Relaxed structures from a DFT study of Al on Zr's site next to N on O's site in ZrO2 (P21/c); at a 3-fold site of O

They can include metastable forms, forms that only their symmetry keeps from distorting, and reference structures, such as a clean host or a free molecule. Many lattices were held, and may come from another functional. Learned potentials proposed many of the starting structures, and made any amorphous part.

A supercell with the defect (1 Al, 1 N, 47 O and 23 Zr atoms, charge +2), relaxed in r2SCAN:
72
Lattice="-6.0151 5.2249 5.2704 -6.0151 -5.2249 5.2704 3.43 0 10.5114" pbc="T T T"
N -2.852 -0.495 3.385
Al -1.062 -0.066 3.831
Zr -4.764 2.518 4.241
O -3.162 -1.539 4.298
O -1.006 1.244 5.106
O -0.644 -1.224 5.291
O -5.819 -1.29 5.39
O -5.752 3.925 5.39
O -3.859 1.61 5.914
O -3.877 -3.449 5.99
Zr -2.153 -2.366 6.334
Zr -2.178 2.79 6.323
Zr -5.1 0.183 6.767
Zr 0.052 0.23 6.793
O -3.392 -0.924 7.079
O -6.658 -3.936 7.84
O -6.669 1.331 7.794
O -1.531 1.348 7.752
O -6.208 -1.346 8.014
O -1.044 -1.335 7.982
O -6.197 3.935 8.013
O -4.308 0.931 8.624
O -4.322 -4.323 8.669
O -9.525 0.875 8.72
O 0.787 0.911 8.699
Zr -7.794 -0.211 8.994
Zr -2.621 -0.209 8.961
Zr 2.473 -0.21 8.992
Zr -5.498 -2.775 9.425
Zr -5.514 2.384 9.408
O -8.939 -1.849 9.621
O -3.819 -1.676 9.739
O -3.816 3.533 9.749
O -7.111 1.304 10.388
O -1.977 1.261 10.418
O -6.665 -1.259 10.64
O -1.49 -1.275 10.623
O -4.761 -3.493 11.335
O -4.751 1.704 11.299
O 0.371 1.645 11.444
Zr -3.079 -2.39 11.632
Zr -3.052 2.836 11.63
Zr -0.878 0.145 12.009
Zr -5.977 0.232 12.049
Zr -11.058 0.254 12.044
O -9.389 -0.923 12.309
O -4.268 -0.875 12.378
O -4.299 4.285 12.396
O 0.709 -1.084 12.569
O -2.427 -3.892 13.034
O -7.542 1.369 13.016
O -2.172 1.333 13.148
O -1.982 -1.36 13.262
O -7.06 -1.342 13.29
O -1.961 3.909 13.274
O -5.176 0.948 13.943
Zr -8.622 -0.22 14.258
Zr -3.529 -0.242 14.29
Zr -1.356 -2.868 14.637
Zr -6.427 -2.822 14.704
Zr -6.402 2.401 14.695
O -4.711 -1.748 15.029
O -4.734 3.594 15.134
O -2.844 -3.984 15.699
O -7.961 1.268 15.662
O -2.862 1.286 15.701
O -7.498 -1.286 15.926
O -5.632 1.713 16.596
Zr -3.943 -2.419 16.937
Zr -3.901 2.776 16.93
Zr -6.837 0.218 17.316
O -5.11 -0.877 17.606

A supercell with the defect (1 Al, 1 N, 47 O and 23 Zr atoms, charge +2), relaxed in HSE06:
72
Lattice="-6.0151 5.2249 5.2704 -6.0151 -5.2249 5.2704 3.43 0 10.5114" pbc="T T T"
N -2.847 -0.523 3.368
Al -1.068 -0.067 3.831
O -3.169 -1.536 4.289
Zr -4.773 2.531 4.251
O -0.993 1.248 5.102
O -0.654 -1.228 5.302
O -5.828 -1.285 5.394
O -5.765 3.926 5.396
O -3.858 1.609 5.905
O -3.869 -3.457 5.977
Zr -2.155 -2.369 6.337
Zr -2.187 2.8 6.325
Zr -5.092 0.188 6.77
Zr 0.055 0.235 6.795
O -3.398 -0.935 7.091
O -1.521 1.35 7.746
O -6.647 -3.929 7.833
O -6.657 1.332 7.79
O -6.218 -1.343 8.02
O -1.056 -1.332 7.99
O -6.198 3.935 8.015
O -4.296 0.947 8.607
O -4.312 -4.304 8.653
O -9.516 0.888 8.7
O 0.796 0.928 8.681
Zr -7.796 -0.213 8.993
Zr -2.624 -0.209 8.959
Zr 2.465 -0.208 8.991
Zr -5.494 -2.773 9.428
Zr -5.509 2.383 9.411
O -8.959 -1.817 9.653
O -3.83 -1.657 9.757
O -3.825 3.55 9.769
O -7.097 1.305 10.386
O -1.962 1.262 10.415
O -6.676 -1.26 10.648
O -1.499 -1.276 10.632
O -4.749 -3.507 11.317
O -4.735 1.687 11.281
O 0.387 1.625 11.425
Zr -3.084 -2.386 11.631
Zr -3.057 2.842 11.628
Zr -0.867 0.142 12.01
Zr -5.97 0.234 12.053
Zr -11.058 0.26 12.05
O -9.399 -0.928 12.33
O -4.28 -0.892 12.399
O -4.311 4.273 12.413
O 0.697 -1.111 12.581
O -2.414 -3.89 13.028
O -7.527 1.371 13.011
O -2.142 1.337 13.149
O -1.994 -1.358 13.267
O -7.073 -1.338 13.3
O -1.978 3.914 13.281
O -5.161 0.966 13.924
Zr -8.627 -0.22 14.258
Zr -3.531 -0.245 14.29
Zr -1.349 -2.87 14.635
Zr -6.424 -2.823 14.708
Zr -6.395 2.399 14.697
O -4.722 -1.73 15.046
O -4.74 3.605 15.147
O -2.831 -3.982 15.692
O -7.948 1.268 15.655
O -2.855 1.291 15.699
O -7.509 -1.288 15.934
O -5.618 1.692 16.575
Zr -3.944 -2.413 16.931
Zr -3.903 2.769 16.927
Zr -6.833 0.22 17.318
O -5.123 -0.898 17.629

A supercell with the defect (1 Al, 1 N, 47 O and 23 Zr atoms, charge +2), relaxed in PBEsol:
72
Lattice="-6.0151 5.2249 5.2704 -6.0151 -5.2249 5.2704 3.43 0 10.5114" pbc="T T T"
N -2.853 -0.514 3.37
Al -1.06 -0.066 3.83
Zr -4.77 2.521 4.249
O -3.175 -1.537 4.29
O -1.006 1.252 5.115
O -0.644 -1.227 5.299
O -5.823 -1.288 5.39
O -5.755 3.93 5.389
O -3.861 1.621 5.923
O -3.873 -3.448 5.986
Zr -2.148 -2.361 6.336
Zr -2.176 2.803 6.329
Zr -5.101 0.19 6.768
Zr 0.052 0.238 6.797
O -3.392 -0.923 7.078
O -6.65 -3.925 7.835
O -6.666 1.329 7.793
O -1.528 1.35 7.756
O -6.211 -1.344 8.015
O -1.045 -1.336 7.984
O -6.196 3.925 8.005
O -4.306 0.928 8.624
O -4.324 -4.327 8.673
O -9.523 0.879 8.714
O 0.792 0.912 8.697
Zr -7.793 -0.217 8.993
Zr -2.617 -0.216 8.958
Zr 2.476 -0.215 8.99
Zr -5.499 -2.778 9.428
Zr -5.513 2.375 9.409
O -8.948 -1.835 9.637
O -3.819 -1.678 9.739
O -3.818 3.532 9.752
O -7.109 1.303 10.389
O -1.978 1.261 10.419
O -6.666 -1.256 10.641
O -1.491 -1.274 10.621
O -4.758 -3.49 11.334
O -4.748 1.705 11.298
O 0.376 1.641 11.433
Zr -3.077 -2.381 11.63
Zr -3.049 2.843 11.631
Zr -5.98 0.24 12.05
Zr -0.881 0.152 12.008
Zr -11.054 0.264 12.044
O -9.389 -0.916 12.318
O -4.272 -0.876 12.38
O -4.301 4.287 12.398
O 0.7 -1.094 12.561
O -2.426 -3.891 13.031
O -7.54 1.372 13.018
O -2.17 1.341 13.15
O -1.984 -1.359 13.262
O -7.062 -1.344 13.291
O -1.963 3.912 13.274
O -5.174 0.947 13.94
Zr -8.618 -0.228 14.262
Zr -3.529 -0.249 14.288
Zr -1.361 -2.875 14.634
Zr -6.43 -2.831 14.708
Zr -6.401 2.394 14.697
O -4.716 -1.744 15.032
O -4.73 3.587 15.13
O -2.842 -3.985 15.697
O -7.957 1.267 15.663
O -2.858 1.284 15.702
O -7.5 -1.285 15.927
O -5.624 1.708 16.591
Zr -3.939 -2.41 16.934
Zr -3.894 2.777 16.926
Zr -6.838 0.225 17.317
O -5.118 -0.884 17.614

A supercell with the defect (1 Al, 1 N, 47 O and 23 Zr atoms, charge +2), relaxed in RPBE:
72
Lattice="-6.0151 5.2249 5.2704 -6.0151 -5.2249 5.2704 3.43 0 10.5114" pbc="T T T"
N -2.863 -0.476 3.383
Al -1.062 -0.067 3.828
Zr -4.755 2.508 4.236
O -3.161 -1.537 4.286
O -1.02 1.244 5.114
O -0.632 -1.227 5.293
O -5.811 -1.29 5.387
O -5.737 3.927 5.383
O -3.862 1.617 5.928
O -3.886 -3.434 6.01
Zr -2.147 -2.363 6.338
Zr -2.173 2.79 6.321
Zr -5.105 0.183 6.769
Zr 0.051 0.233 6.794
O -3.383 -0.911 7.064
O -6.669 -3.929 7.834
O -6.68 1.331 7.797
O -1.542 1.35 7.757
O -6.199 -1.348 8.01
O -1.031 -1.341 7.979
O -6.189 3.925 8.005
O -4.319 0.911 8.645
O -4.343 -4.351 8.695
O -9.539 0.855 8.747
O 0.772 0.885 8.725
Zr -7.796 -0.216 8.993
Zr -2.617 -0.214 8.961
Zr 2.479 -0.217 8.991
Zr -5.503 -2.777 9.424
Zr -5.518 2.379 9.409
O -8.917 -1.887 9.583
O -3.805 -1.702 9.715
O -3.803 3.511 9.727
O -7.126 1.301 10.391
O -1.993 1.261 10.421
O -6.656 -1.255 10.634
O -1.48 -1.271 10.616
O -4.766 1.725 11.322
O -4.779 -3.467 11.362
O 0.354 1.669 11.464
Zr -3.077 -2.386 11.631
Zr -3.048 2.836 11.63
Zr -5.983 0.234 12.049
Zr -0.884 0.154 12.007
Zr -11.058 0.258 12.041
O -9.378 -0.908 12.283
O -4.252 -0.848 12.352
O -4.286 4.303 12.374
O 0.726 -1.048 12.545
O -2.44 -3.891 13.037
O -7.557 1.37 13.022
O -2.187 1.335 13.153
O -1.973 -1.362 13.258
O -7.048 -1.346 13.283
O -1.948 3.904 13.267
O -5.19 0.928 13.966
Zr -8.62 -0.226 14.257
Zr -3.527 -0.244 14.289
Zr -1.362 -2.869 14.639
Zr -6.431 -2.826 14.703
Zr -6.408 2.395 14.696
O -4.7 -1.768 15.003
O -4.719 3.569 15.112
O -2.857 -3.988 15.702
O -7.976 1.264 15.667
O -2.869 1.279 15.703
O -7.488 -1.282 15.921
O -5.647 1.736 16.622
Zr -3.945 -2.417 16.937
Zr -3.896 2.778 16.928
Zr -6.842 0.221 17.316
O -5.098 -0.852 17.58
